We ran r2SCAN+D3(BJ)-ATM on Hf at the vanadium position in B-vanadium pentoxide (25% Hf) and found that its calculated maximum gap around the Fermi energy is 1.140 eV and its calculated gap between the highest occupied and lowest unoccupied levels is 0.737 eV. Experimentally, undoped V2O5 (Pmmn) has a band gap of 2.1 eV.
When Mg substituting for Tl in Fr2AgTlI6 (Fm-3m) (1 in 4) is calculated with r2SCAN meta-GGA (remark: doubtful), the energy of substitution is -1.6 eV.
When S at the O position in gamma-magnesium orthogermanate (1 in 32) is calculated with HSE06 hybrid DFT, the calculated maximum gap around the Fermi energy is 3.855 eV and the calculated gap between the highest occupied and lowest unoccupied levels is 3.855 eV. In the lab, Mg2GeO4 (spinel, Fd-3m) shows an optical gap of 5.1 eV (film, spectroscopic ellipsometry).
When the CsPSSe$_2$ (110) surface (Immm, orthorhombic) (5.7 Å film) is calculated with DFT-LDA, the VBM depth below vacuum is 5.0 eV.